Computed values

Formula	Functional	Remark	Result
P63/mmc La(0001) on F-43m GaAs(110)	r2SCAN+rVV10 with HSE06 band edges	this method failed a lab check: a barrier's change between two metals on one substrate	n-SBH 0.54 eV; p-SBH 0.77 eV
tetragonal AlInAs₂(001) [zincblende (100)] covered by W(110) [Im3̄m]	r2SCAN+rVV10	-	shortest interatomic distance across the interface 2.51 Å; interface dipole potential step ΔV 0.90 eV
P6/mmm SrPd5(11-21) on Pmc21 AlGaN2(010) [wurtzite (10-10)]	r2SCAN+rVV10	this method failed a lab check: work of separation	interfacial work of separation 2.30 J/m^2
crystalline Nb₃ZrC₄ gate electrode on a-ZrO₂, interfacial oxygen 7 nm⁻²	DFT (r2SCAN)	a learned potential made the glass; this method failed its lab check	Φ_m,eff 3.929 eV